Compound; Method; ΔEf referenced to the same atom in the Si crystal [eV]; Reaction energy ΔE for the diffusion step [eV]
Si diffusion along the O–Si⁴⁺–O path at the SiO2/Si(110) interface (model D, hop around site 28, ∠Si–O–Si = 158° and 135°); PET-MAD (a learned potential); 4.23; -0.538